DFT results

Task: estimate the HSE06 + Boltzmann transport with a constant mean free path result for YNi12B6 in No. 166 (r2SCAN structure) (remark: the same calculation in r2SCAN missed its lab check).
Answer: ordinary low-field Hall coefficient R_H for B ∥ a at 295 K (negative for electrons) -0.973 ×10⁻¹⁰ m³/C, R_H (ordinary, B → 0, B ∥ c, T = 295 K, negative if electron-like) 0.197 ×10⁻¹⁰ m³/C and directional mean of the ordinary Hall coefficient for ω_cτ ≪ 1 at 295 K (R_H < 0 for electrons) -0.583 ×10⁻¹⁰ m³/C

Task: estimate the HSE06 on r2SCAN geometries result for a Ga atom (bonded to 4 O at 1.81 to 1.93 Å) in In-Ga-Zn oxide (amorphous, 1:3:2 metal atomic ratio) (defect-free, quenched sample 2) (remark: such values missed their lab check; a learned potential made the glass).
Answer: ⁷¹Ga quadrupole coupling constant (C_Q) 19.6 MHz

Q: What does RPBE on r2SCAN geometries give for the extrinsic stacking fault (ESF) on (0001) in titanium in No. 194 (remark: not checked against measurements)?
A: The planar fault energy is 416 mJ/m².

Task: estimate the ωB97M-V//ωB97X-D3(BJ) result for formation of the O⁺ fragment ion from gaseous SeO2(OH)2⁺ by neutral loss of SeO(OH)2 (remark: not checked against measurements).
Answer: dissociation energy at 0 K 4.88 eV